Simulation summary

At the r²SCAN+rVV10 level, a Si atom (in SiH3; bonded to 3 H, and to 3 Ta of the surface; one of 2 alike) of the adsorbed product of the step Si2H6 → SiH3* + SiH3* on bare (110)-oriented tantalum surface (coverage 0.81 per nm²) (remark: the product may have lower forms) shows a minimum Si–H bond length of 1.49 angstrom, a longest Si–H bond length of 1.67 angstrom, a shortest Si(adsorbate)–Ta(surface) bond length of 2.57 angstrom, a longest adsorbate–surface Si–Ta bond of 2.66 angstrom and a vertical distance above the highest heavy atom of the adsorbate-free surface of 2.0 angstrom.
According to r²SCAN+rVV10, a Si atom (in SiH2; bonded to 2 H, and to 2 O of the surface) of the adsorbed product of the step SiH3* → SiH2* + H* (earlier: SiH3(NiPr2) dissociates at its bond to NiPr2) on clean (10-10) surface of wurtzite ZnO (coverage 0.75 per nm²) (remark: the product may have lower forms) has a minimum Si–H bond length of 1.48 angstrom, a longest Si–H bond length of 1.56 angstrom, a shortest Si(adsorbate)–O(surface) bond length of 1.59 angstrom, a longest adsorbate–surface Si–O bond of 1.67 angstrom and a vertical distance above the highest heavy atom of the adsorbate-free surface of 1.6 angstrom.
According to r²SCAN+rVV10, a Si atom (bonded to 4 H) of intact adsorbed SiH4 on AlN(0001) with 3/4 ML of F (1 ML = one per top-layer Al atom) (coverage 1.00 per nm²) (remark: the slab has an unscreened polarization field; a bond of the surface opens) has a minimum Si–H bond length of 1.47 angstrom, a longest Si–H bond length of 1.54 angstrom and a vertical distance above the highest heavy atom of the adsorbate-free surface of 1.3 angstrom.
According to r²SCAN+rVV10, a Si atom (bonded to 3 H and N, and to O and Hf of the surface) of intact adsorbed trisilylamine on bare, unpassivated (001) surface of the monoclinic polymorph of HfO2 (coverage 0.95 per nm²) (remark: the surface is metastable, as it has a lower form; at best metastable, as a reacted form is lower; a bond of the surface opens) has a minimum Si–H bond length of 1.57 angstrom, a longest Si–H bond length of 1.63 angstrom, a bonded Si–N distance of 1.70 angstrom, an interatomic distance of the Si-O bond (adsorbate to substrate) of 1.66 angstrom, an interatomic distance of the Si-Hf bond (adsorbate to substrate) of 2.94 angstrom and a vertical distance above the highest heavy atom of the adsorbate-free surface of 0.9 angstrom.